Computed values

compound & symmetry & theory & polycrystalline shear wave velocity [km/s] & Θ_D (elastic) [K] \\
\hline
Al3SbAs2 & Cmcm & MACE-MPA-0 (machine-learned potential) & 2.438 & 299.4 \\